Computed values

At the rev-vdW-DF2 level, a 5-atom Ir cluster on bare MgO(100) (unreacted with the surface) (remark: the same calculation in r2SCAN+rVV10 missed its lab check; a larger cell may hold a lower, longer shape; the flat form isn't level) shows an energy of the heaped or upright form less the flat-lying form of -1.42 eV.

According to DD-r²SCAN, a substitutional molybdenum impurity at the zirconium site (Mo_{Zr}) in monoclinic ZrO2 (overall spin moment 1 μB when the defect charge is +1, 2 μB when it is 0) (remark: such values missed their lab check) has a classical (Franck-Condon) emission energy for radiative electron capture at charge +1 of 2.02 eV and a vertical defect-to-conduction-band transition energy, initial charge 0 of 4.12 eV.

According to r²SCAN+rVV10, the etch step *NH + HF(g) → F (on 1 Ga) + *NH-H (HF splitting its H-F bond; once the site has reacted with 1 HF) on (10-10) face of GaN with no preadsorbed species (simulation box with 0.99 nm² in-plane area) (remark: not checked against measurements) has an E_ads of the reactant (negative if bound) of -1.27 eV and a reaction energy from separated reactants to product of -1.43 eV.

At the optB88-vdW//r²SCAN+rVV10 level, the reaction Mo(NMe2)4 → Mo(NMe2)3* + NMe2* (Mo(NMe2)4 = tetrakis(dimethylamido)molybdenum) at a full inhibitor layer of aniline (bound by aniline → C6H6N* + ½ H2; 2.0 per nm²) on bare W(110) surface (1.48 nm² of surface per supercell) (remark: not checked against measurements; a product has no bond to the surface, and might desorb) shows a ΔE_rxn (separated reactants → adsorbed products) of -0.05 eV.

At the HSE06 level, a normal near-interface C-C bond in model 4 of the polar-face SiO2/4H-SiC stack (1.1 Å into the 4H-SiC from its (0001) silicon-face interface with SiO2 (interface 1)) (remark: one site in one model; shallow levels aren't counted; the defect moves or rebonds away from this site) shows a stable charge state q at EF = EV (4H-SiC) of 2 e and a thermodynamically stable charge state with the Fermi level at the 4H-SiC CBM of 0.00 e.

At the HSE06 ΔSCF on r²SCAN geometries level, hydrogen in an interstitial position (H_{i}) in antiferrodistortive TiSrO3 (charge +1, atom: Sr with 1 H at 2.43 Å and 12 O at 2.57 to 3.03 Å, 2.4 Å from the defect) (remark: such values missed their lab check, which had only other elements) shows a Sr 3d binding energy shift with respect to the pristine bulk of -0.06 eV.

At the PBE0-D3(BJ)//ωB97X-D3(BJ) level, the removal of one chlorine atom from an isolated InClI2 molecule to leave InI2 (remark: not checked against measurements) shows a 0 K bond dissociation energy of 3.53 eV.

According to LAK + Boltzmann transport with a constant mean free path, Cu4La5P4O4Cl2 [I4/mmm, No. 139] (cell and coordinates from the r²SCAN meta-GGA) (remark: the same calculation in r2SCAN missed its lab check; may not be converged; so anisotropic that a polycrystal's value can lie far from the mean; numerically unsure, as it hardly conducts in one direction) has a 1/(e·abs(mean RH)) at 295 K of 0.122 ×10²² cm⁻³.

At the r²SCAN on r²SCAN+rVV10 geometries level, one triplet O2 molecule in amorphous organosilicate dielectric (SiCOH) averaging 0.33 methyl groups per silicon atom (simulated as Si30C10O55H30) (energetically preferred site in one glass model, centered 2.93 Å from the nearest atom of the unperturbed network, closest approach O–H at 2.85 Å) (remark: not checked against measurements; the glass is a bond-switching model; the search can miss sites where the gas takes an electron or reacts) shows an E_sol (vs. free gas, < 0 if bound) of -0.09 eV.

According to transition-state theory on r²SCAN-D4//PBE0-D3(BJ), the gas-phase reaction InH2(NEtMe) → InH + HNEtMe (remark: not checked against measurements) has a common logarithm of the unimolecular rate coefficient in the high-pressure limit (s⁻¹), 200 °C of -5.7, a common logarithm of the unimolecular rate coefficient in the high-pressure limit (s⁻¹), 300 °C of -2.3 and a common logarithm of the unimolecular rate coefficient in the high-pressure limit (s⁻¹), 400 °C of 0.0.

According to r²SCAN on r²SCAN+rVV10 geometries, the reaction Si-H + CH3OH → Si-OCH3 + H2 of one molecule with one Si-H bond in a-SiN:H with 20 at.% H (Si44N62H26 model) (one 1.47 Å bond chosen for a low-energy saddle point, first coordination shell 1 H + 3 N around the attacked Si and 1 Si around the leaving H) (remark: barely checked against measurements; the glass is a bond-switching model; probably about 0.2 eV too low, to judge by coupled cluster on molecules) has a transition-state energy relative to the gas-phase molecule and pristine glass of 1.39 eV and an activation energy relative to the molecule's lowest-energy state next to the bond of 1.95 eV.

According to ωB97M-V/SMD//B3LYP-D4, aqueous-phase Si–O bond scission in the SiO2 cluster model Si(OH)2F-OSi(OH)3 by HO2⁻ without O–O cleavage in the anion (associative attack at 1 molar etchant, with 3 more water molecules included explicitly) (remark: this method missed its lab check) has a complexation free energy at 25 °C (reactant complex minus separated reactants) of -31.4 kJ/mol, a ΔG‡(TS1) vs. separated reactants (Si–O formation, 25 °C) of -1.8 kJ/mol, a ΔG of the adduct intermediate with respect to the separate reactants at 25 °C of -31.4 kJ/mol, a ΔG of TS2 vs. separated reactants (Si–O cleavage, 25 °C) of 23.5 kJ/mol and a free energy of the product complex with respect to the isolated reactants at 25 °C of -22.6 kJ/mol.

At the rev-vdW-DF2 level, Pd2B [Pnnm] shows a nearest-neighbor B-B distance of 3.142 Å, a nearest B–Pd separation of 2.115 Å and a nearest-neighbor Pd-Pd distance of 2.834 Å.

At the harmonic transition-state theory on rev-vdW-DF2 level, Al(N(CH3)2)2* + CuCl* → Al(N(CH3)2)2Cl* + Cu* on the Al-terminated θ-CuAl2(001) surface (remark: this method missed its lab check on barriers; the surface itself rearranges; the barrier may be too low, as DFT didn't follow the whole path) shows a common logarithm of the rate constant of the back reaction in s⁻¹ per site, at 300 °C and unit coverages of 5.4.

According to r2SCAN, Sc-substituted wurtzite GaN (58.3% cation-site substitution) (0 GPa, one Sc28Ga20N48 quasirandom supercell, spatially uniform +P to −P switching through P6_3/mmc) (remark: not checked against measurements) has an energy barrier for polarization reversal of 40.6 meV per formula unit and a reaction energy of polarization switching, E_final − E_initial, without dopant rearrangement of 2.8 meV per formula unit.

At the RPBE//rev-vdW-DF2 level, the reaction Mo(CO)* → Mo* + CO* on Si-terminated Mo5Si3(110) shows an activation barrier relative to the adsorbed reactant of 1.33 eV.

At the B3LYP-D4/C-PCM level, the aqueous Si–O cleavage intermediate of Si(OH)3-OSi(OH)3 (cluster model for SiO2) with F⁻ as the attacking species (4 further explicit waters, etchant at 1 mol/L, associative path; at this point: adduct) shows a r(Si–O_leaving) of 1.715 Å, a new Si–F bond length of 1.760 Å and a ∠(new bond, bond to LG) of 179 deg.

At the rev-vdW-DF2 level, chd adsorbed on Si-terminated hexagonal MoSi2(10-11) (chd: 1,3-cyclohexadiene) shows a ΔZPE of adsorption of 0.04 eV, an adsorbate net charge from Bader charge analysis of -1.10 e, a work function change upon adsorption at one adsorbate per 1.07 nm² of -0.58 eV and a maximum harmonic vibrational wavenumber of the adsorbate of 3064 cm-1.

According to r2SCAN, a Ga atom (neighbours O at 1.87, 1.90 and 1.92 Å; H at 1.53 Å; nearest metal Ga at 2.96 Å; 1.53 Å from the defect) at an O vacancy holding one H (charge -1; as H on metal; the missing O was bonded to 3 Ga; nearest metals Ga at 1.9 Å, Ga at 2.4 Å, Ga at 2.5 Å, Ga at 2.7 Å and Zn at 3.4 Å) in amorphous InGaZnO4 cooled from the melt at 3 K/ps (remark: such values missed their lab check; a learned potential made the glass; it may ionize in a larger cell; metals trap two of the electrons, and in HSE06 such forms are almost never as stable as charge +1) has a ⁷¹Ga quadrupole coupling constant (C_Q) of -31.0 MHz and an EFG asymmetry parameter η of 0.15.

At the r²SCAN+rVV10 level, (Ga, H) co-doped rutile TiO2 (1 Ti-site Ga and 1 interstitial H in 8 f.u.) (most stable of the configurations tested, unstressed, P1 space group) (remark: not checked against measurements) shows a mean bond distance around Ga of 1.979 Å, a min. Ga bond length of 1.962 Å, an effective coordination number (ECN) of gallium of 6, a maximum displacement of gallium atoms from their ideal sites of 0.02 Å, a mean bond distance around Ti of 1.947 Å and a min. Ti bond length of 1.825 Å.

At the HSE06 level, nitrogen in an interstitial position (N_{i}) in t-Te (μi = μi(pure element) for every species) (remark: an unsure finite-size correction; a lower state may be missing; not checked against measurements) shows an energy of defect formation with the Fermi level at the gap centre of 3.27 eV, a favoured charge state with the Fermi energy at the middle of the band gap of -1 e, a formation energy in the 0 charge state with the Fermi level at the valence band maximum of 3.36 eV and a formation energy in the -1 charge state with the Fermi level at the valence band maximum of 3.63 eV.

According to HSE06 ΔSCF, an O atom (bonded to 1 H at 0.97 Å, 1 Ga at 2.04 Å and 1 Hf at 2.27 Å; bonded to the added H; 0.4 Å into the amorphous InGaZnO4 from the interface) at interstitial H (charge +1; 0.5 Å into the amorphous HfO2 from the interface) in a stack of amorphous HfO2/amorphous InGaZnO4 heterostructure (remark: atoms' shifts narrowly missed their lab check; one small model of the interface) has an O 1s core-level shift (CLS) referenced to the same atom in the defect-free cell of 2.52 eV.

According to RPA@PBEsol//r²SCAN+rVV10, clean anatase TiO2(101) with adsorbed SiH4 (0.86 intact molecules per nm²) (remark: not checked against measurements) has an E_ads (negative for stable adsorption) of -0.26 eV.

At the harmonic transition-state theory on RPBE//rev-vdW-DF2 level, the reaction Ir(EtCp)(cod)* → Ir(cyclo[CCH2CH2CHCHCH2CH2CH])(EtCp)* + H* on Ir(211) (cod: 1,5-cyclooctadiene) shows a log10 of the forward rate constant in s⁻¹ at 200 °C of 13.0, a log10 of the forward rate constant in s⁻¹ at 300 °C of 13.1, a log10 of the forward rate constant in s⁻¹ at 400 °C of 13.1, a common logarithm of the rate constant of the back reaction in s⁻¹ per site, at 300 °C and unit coverages of -4.9 and a log₁₀ of the surface reaction probability per collision from the gas phase at 300 °C of -1.5.

According to harmonic transition-state theory on optB88-vdW//rev-vdW-DF2, the breakdown of surface-bound CH3 to adsorbed CH2 and one H adatom on ruthenium (0001) precovered with 6.9 × 10¹⁴ CH3/cm² (slab area 1.02 × 10⁻¹⁴ cm² per cell) (remark: the same calculation in rev-vdW-DF2 missed its lab check on clean surfaces' barriers) has a log10 of the forward rate constant in s⁻¹ at 200 °C of 6.6, a log10 of the forward rate constant in s⁻¹ at 300 °C of 7.7, a log10 of the forward rate constant in s⁻¹ at 400 °C of 8.5 and a common logarithm of the rate constant of the back reaction in s⁻¹ per site, at 300 °C and unit coverages of 10.9.

According to harmonic transition-state theory on rev-vdW-DF2, the reaction RuCp2* → Ru(cyclo[CCHCHCHCH])(Cp)* + H* on Al-terminated RuAl(100) precovered with 5.0 C2H5 per nm² (slab area 1.61 × 10⁻¹⁴ cm² per cell) (remark: this method missed its lab check on clean surfaces' barriers; may be too fast, as any rise to the separated fragments isn't counted) has a log10 of the forward rate constant in s⁻¹ at 200 °C of -8.3, a log10 of the forward rate constant in s⁻¹ at 300 °C of -4.8, a log10 of the forward rate constant in s⁻¹ at 400 °C of -2.3 and a log₁₀ of the reaction probability per gas-surface collision at 300 °C, without blocking by the layer of -17.3.

According to HSE06 (relaxed in HSE06), a substitutional chlorine impurity (Cl_O) in amorphous In-Ga-Zn-O of composition In:Ga:Zn = 1:3:2 (O site with Ga–O = 1.85 Å and In–O = 2.09, 2.09 Å before defect formation) (remark: a learned potential made the glass; not checked against measurements; one site in one model) has a (-1/+1) thermodynamic transition level below the conduction band edge of -0.23 eV.

At the scalar-relativistic r²SCAN level, an isolated Si⁰–I⁰ atom pair (minimum-energy electronic state among those found) shows an energy of the highest occupied orbital at an internuclear distance of 2 Å of -3.76 eV and an energy of the highest occupied orbital at an internuclear distance of 2.2 Å of -4.12 eV.

At the r²SCAN+rVV10 level, a W atom (in F4W; bonded to 4 F, and to Mo of the surface) of the adsorbed product of the step WF5* → WF4* + F* (earlier: WF6 dissociates at its bond to F) on bare Mo(110) (coverage 0.89 per nm²) (remark: the product may have lower forms) shows a shortest W-F bond distance of 1.85 Å, a length of the longest tungsten–fluorine bond of 1.99 Å, a W–Mo bond length to the surface of 2.49 Å and a Δz above the uppermost heavy atom of the adsorbate-free surface of 2.1 Å.

According to r²SCAN-D4//ωB97X-D3(BJ), the gas-phase reaction between GeCl4 and SiH2 yielding the insertion product GeCl3SiH2Cl has a ΔH of reaction at 298 K of -296.7 kJ/mol.

According to r²SCAN ΔSCF on r²SCAN+rVV10 geometries, a C atom (in C6H16HfN2; bonded to 3 H and N; C-N 1.45 Å) of the adsorbed product of the step O-H* + O-Hf(NEtMe)3* → (O)2Hf(NEtMe)2* + HNEtMe (earlier: Hf(NEtMe)4 binds at O-H and loses NEtMe as HNEtMe) on hydroxylated (-111) surface of monoclinic HfO2 with 2.3 terminal and 2.3 bridging OH groups per nm² (areal coverage of 0.76 per square nanometer) (remark: its lab check passed, but had no case like this; the product may have lower forms) has a C 1s BE (vs. E_vac of the adsorbate-free surface, one-point calibration to experiment) of 290.59 eV.

At the r²SCAN+rVV10 level, the reaction Si3H8(g) → Si3H7* + H* (dissociative adsorption) at the two atoms of one dimer (bare Si and bare Si) on clean Si(001)-(2×1) (slab model with a 2.36 nm² lateral cell) shows a transition-state interatomic distance of the Si–Si bond made in the reaction of 2.98 Å, a transition-state interatomic distance of the H–Si bond made in the reaction of 1.63 Å, a TS bond length of the Si–H bond that is cleaved of 1.68 Å and a lower bound on the imaginary frequency of the transition state of 118 cm-1.